Q: What does ωB97M-V//r2SCAN+rVV10 give for the reaction [C5H7O2]* + Hf(MeCp)2Me2 → Me* + [C5H7O2]Hf(MeCp)2Me* (Hf(MeCp)2Me2 = dimethylbis(methylcyclopentadienyl)hafnium) at a full inhibitor layer of acetylacetone (enol) (bound by Hacac + OH* → C5H7O2* + H2O; 3.3 per nm²) on amorphous HfO2 with 6.7 OH per nm² (1.19 nm² cell) (remark: not checked against measurements; from a constrained structure, not a true saddle; one patch of a glass that a learned potential made)?
A: The ΔETS (vs. separated reactants) is 2.00 eV and the energy barrier with respect to the adsorbed state is 2.83 eV.